Compound & Space group & System & Theory & Remark & Result \\
\hline
cubic CaSiO3 perovskite & Pm-3m & - & HSE06 (on a learned potential's structures, which DFT didn't relax again where its forces were small, with any size correction from that potential's own relaxations, and in HSE06's lattice) & - & migration barrier for interstitial Cu along the easiest path, by HSE06 1.085 eV \\
rhombohedral Mg$_3$In$_2$Se$_6$ & R3 & - & r2SCAN meta-GGA & - & shear modulus 15 GPa; Young's modulus 40 GPa \\
AgSn8W7O32 & P1 & - & r2SCAN meta-GGA & the magnetic order is undecided & net moment 0.0 μB/atom \\
orthorhombic RbCuThTe$_3$ & Cmcm & - & r2SCAN+rVV10 & - & mean electron mass 0.80 m_e \\
triclinic Ag$_2$CdGeTeSe$_3$ & P1 & - & r2SCAN+rVV10 & - & energy of formation -0.3 eV/atom \\
LaB2C & R-3m & - & a learned potential, on slabs that it relaxed and DFT didn't & - & mean surface energy of the equilibrium shape, from slabs that a learned potential relaxed and DFT didn't 1.47 J/m²; share of the equilibrium shape on its main form of face, from slabs that a learned potential relaxed and DFT didn't 42 %; flatness of the equilibrium shape, from slabs that a learned potential relaxed and DFT didn't 1.05; elongation of the equilibrium shape, from slabs that a learned potential relaxed and DFT didn't 1; sphericity of the equilibrium shape, from slabs that a learned potential relaxed and DFT didn't 0.95 \\
tetragonal Ta$_2$Mo$_3$(110) slab & I4/mmm & - & r2SCAN meta-GGA & - & adsorption energy of whole H2O in r2SCAN -0.68 eV \\
orthorhombic ZrRhSi & Pnma & - & r2SCAN meta-GGA & - & shear modulus 104 GPa; Young's modulus 263 GPa \\
monoclinic Nb$_{11}$Al$_4$ & P2/m & - & r2SCAN meta-GGA & - & energy of formation -0.2 eV/atom \\
cubic La$_3$Pd$_8$Bi$_4$ & Fm$\bar{3}$m & - & r2SCAN meta-GGA & - & density 10.68 g/cm³; energy above competing phases 65 meV/atom; cohesive energy 4.27 eV/atom; states at Fermi level 0.66 per eV per atom \\
hexagonal Ca$_3$Ir(CN)$_3$ & P6$_3$/m & - & r2SCAN meta-GGA & - & net moment 0.0 μB/atom \\
cubic Ta$_2$MoOs(111) slab & Fm$\bar{3}$m & - & r2SCAN meta-GGA & - & surface energy 3.5 J/m2 \\
ZnGeF6 & R-3 & - & r2SCAN meta-GGA & - & energy of formation -2.7 eV/atom \\
cubic Sc$_2$OsRh & Fm$\bar{3}$m & - & DFT (PBEsol) & - & bulk modulus 168 GPa \\
monoclinic Y$_5$Ge$_2$O$_{12}$ & C2/m & - & r2SCAN meta-GGA & - & net moment 0.1 μB/atom \\
trigonal BaMg$_5$Sb$_4$ & P$\bar{3}$m1 & - & r2SCAN+rVV10 & - & net moment 0.0 μB/atom \\
TaNiGe & Pnma & (210) surface, slab: large & RPBE & - & adsorption energy of H by RPBE -0.61 eV; adsorption energy of N by RPBE -0.73 eV; adsorption energy of H less that of N by RPBE 0.11 eV \\
tetragonal NbMn$_3$Pd$_{12}$ & P4/mmm & - & r2SCAN meta-GGA & - & volume 15 Å³/atom \\
orthorhombic barium nickel oxide BaNiO2 & Cmcm & - & r2SCAN meta-GGA & - & energy of formation -2.1 eV/atom \\
cubic trinickel silicide (Ni$_3$Si) & Pm$\bar{3}$m & - & r2SCAN meta-GGA & - & spin polarisation of the current, negative for the minority spin 0.00 %; lowest plasma frequency of any direction 1.97 eV; highest plasma frequency of any direction 1.97 eV; resistivity times mean free path 24.0 10⁻¹⁶ Ω m²; resistivity times mean free path, along the best axis 24.0 10⁻¹⁶ Ω m²; resistivity times mean free path, along the worst axis 24.0 10⁻¹⁶ Ω m² \\
C14 Ta$_2$Ni$_3$Si(11$\bar{2}$2) slab & - & - & r2SCAN meta-GGA & on (11−22), O next to Ta, H to Ni and Ta & barrier to splitting adsorbed H2O in r2SCAN 0.35 eV; energy of H2O's fragments side by side in r2SCAN -2.33 eV; transition-state energy for splitting H2O in r2SCAN -0.758 eV \\
rhombohedral LaBiO$_3$ & R3c & - & evGW0 & - & computed band gap 5.0 eV \\
triclinic LaLuCu$_2$W$_4$O$_{16}$ & P1 & - & HSE06 hybrid DFT & - & computed band gap 2.7 eV \\
hexagonal ScGaO$_3$ & P6$_3$cm & - & G0W0 from r2SCAN & - & computed band gap by G0W0 5.52 eV \\
MoZn6 & Fm-3m & - & r2SCAN meta-GGA & - & volume 16 Å³/atom \\
orthorhombic Mg$_3$Hg$_{12}$RuS$_{16}$(120) slab & Fmm2 & - & r2SCAN+rVV10 & perhaps lowered by a distortion & surface energy 0.5 J/m2 \\
orthorhombic Sc$_3$TaN$_4$ & Cmmm & - & r2SCAN meta-GGA & - & volume 11 Å³/atom \\
monoclinic Ca$_2$Sn$_3$O$_8$ & C2/m & - & r2SCAN+U, scaled to measurement & - & energy of Mn²⁺'s emission from r2SCAN+U 2.03 eV \\
Na2ZnSiO4 & Pc & - & a calculation of effective masses (r2SCAN on HSE06's structure, without spin-orbit coupling) & - & distance from the electrons' edge to the other spin's 0.00 eV; electrons' distance to the next band at their edge 3.46 eV; holes' least distance to the next band, among the states near their edge 0.00 eV; hole mass in the lightest direction 3.43 mₑ; hole mass in the heaviest direction 30.5 mₑ; distance from the holes' edge to the other spin's 0.00 eV \\
rhombohedral MgB & R$\bar{3}$m & - & r2SCAN meta-GGA & - & bulk modulus 95 GPa \\
W7Mo5 & Cmmm & (110) surface & r2SCAN meta-GGA & - & surface energy 3.7 J/m2 \\
orthorhombic Co$_2$CuGe$_2$ & Pmma & - & r2SCAN meta-GGA & - & elongation of the equilibrium shape 1.024; flatness of the equilibrium shape 1.08; share of the equilibrium shape on its main form of face 33 %; mean surface energy of the equilibrium shape 1.58 J/m²; formation energy of a 5 nm particle 0.097 eV per atom; sphericity of the equilibrium shape 0.96 \\